r²SCAN shifted to the HSE06 gap gives Sr2LaGaO5 (Fmmm) a zero-frequency electronic refractive index of 1.92, a high-frequency dielectric constant ε_∞ of 3.67, a refractive index n (λ = 589 nm) of 1.95, a long-wavelength birefringence of 0.017, a birefringence at 589 nm of 0.020 and an Abbe number of 41.

r²SCAN+rVV10 gives ordered LaTe0.5S0.5 (R-3m) an E_f of -2.15 eV atom⁻¹.

r²SCAN predicts that La3Ir2In4 (P-6) has a ρλ along the worst axis of 40.8 ×10⁻¹⁶ Ω m².

r²SCAN gives TiNi12Ge3 (P4/mmm) (remark: metallic, and in good metals electrons carry most of the heat) a Pugh's ratio B/G of 2.26, a longitudinal acoustic velocity of 6.14 km/s, a speed of sound (transverse waves) of 3.24 km/s, an average acoustic velocity of 3.62 km/s, a Θ_D of 483 K and a κ_min of 1.4 W/(m·K).